1. Cs3RbS2 in P-4m2, 1 GPa: PET-OMat-S (machine-learned potential) average volume per atom 42 Å³/atom
2. Ti3Ir in Fm-3m: HSE12s lowest zone-center optical phonon frequency (negative if imaginary) 175.4 cm-1
3. Ca4S3Se in P4/mmm, at 0.5 GPa: HISS calculated bandgap 3.7 eV
4. Au6Zn2Cu in P-1: r²SCAN average volume per atom 16 Å³/atom
5. Pb3HgSe4 in P4/mmm: GFN1-xTB (tight binding) bulk modulus B 87 GPa
6. Ta2GeSi3 in C2: r²SCAN intrinsic resistivity at 300 K 26 μΩ·cm [experiment: TaGe0.5Si1.5 (alloy, P6222): resistivity = 73 μΩ cm (298 K)]
7. ScSbO4 in Cmmm, uniaxial [010] strain of -0.8%: PBEsol average volume per atom 12 Å³/atom
8. La2SnPbO2 in P4mm: BEEF-vdW ΔE_mix vs. P4/nmm LaSnO and P4/nmm LaPbO 2.589 meV atom⁻¹
9. Hf2CuGa in Fm-3m: N12-SX calculated bandgap 0.0 eV
10. Ba2OsH6 in Fm-3m: LDA static dielectric constant κ 11
11. Na2SnTeO6 in R3, +1% uniaxial strain along [0001]: MGGAC calculated Eg^dir 3.897 eV
12. PdAg7 in Fm-3m: HISS DOS near EF (about ±0.2 eV) 0.199 states/eV per atom